Calculated properties

Task: estimate the evGW@r²SCAN result for Bi3S3O2 (I4/mmm, #139).
Answer: calculated electronic band gap 0.8 eV